Calculations on tetragonal TiGeO4 [I41/a, #88] with LDA yield a theoretical band gap E_g of 2.65 eV.